Calculated properties

Ti3CrPt12 (P4/mmm) | r2SCAN+rVV10 | average DOS within approximately ±0.4 eV of the Fermi level: 0.555 states/eV per atom | spin polarization near EF: 29.87 % | largest local spin magnetic moment μ_spin: 3.490 μB
La8SnSb3Te4 (R-3m), neutral vacancy on the La sublattice (next to 3 Sb and 3 Te), simulation box of 32 atoms | MS1 | average DOS within approximately ±0.4 eV of the Fermi level: 0.284 states/eV per atom
TaNb2Si6 (C222), In incorporated on the Si sublattice (next to 2 Nb, 9 Si and 3 Ta), site fraction 1/24 | MS1 | average DOS within approximately ±0.4 eV of the Fermi level: 0.306 states/eV per atom
ZrNi6Si4 (P-6m2), Ge incorporated on the Si sublattice (6-fold site), 25% Ge-doped | r²SCAN (remark: doubtful: the average over energy may be far from the value at the Fermi level itself, and can even change the other way) | average DOS within approximately ±0.4 eV of the Fermi level: 0.485 states/eV per atom
FeZn2Al6 (P31m), Mg incorporated on the Zn sublattice, site fraction 1/12 | r2SCAN+SOC | average DOS within approximately ±0.4 eV of the Fermi level: 0.392 states/eV per atom
Nb5Se4 (I4/m), Cl incorporated on the Se sublattice, site fraction 1/12 | LDA | average DOS within approximately ±0.4 eV of the Fermi level: 0.567 states/eV per atom
Ba9SrCa2 (P4/mmm) | WC | average DOS within approximately ±0.4 eV of the Fermi level: 1.096 states/eV per atom
MoAl5 (C2/c), Si incorporated on the Mo sublattice, site fraction 1/6 | HSE12 | average DOS within approximately ±0.4 eV of the Fermi level: 0.257 states/eV per atom